DFT results

orthorhombic Ti$_{2}$HgSn [Pmmm, orthorhombic] by DFT (PBEsol) -> density of states within about 0.2 eV of the Fermi level 0.780 states/eV per atom, mean Fermi velocity 3.146 10⁵ m/s
monoclinic Ni$_{3}$Sn$_{4}$ [C2/m, monoclinic], (001) surface, film thickness 10.0 Å by DFT (PBEsol) -> density of states within about 0.2 eV of the Fermi level 0.583 states/eV per atom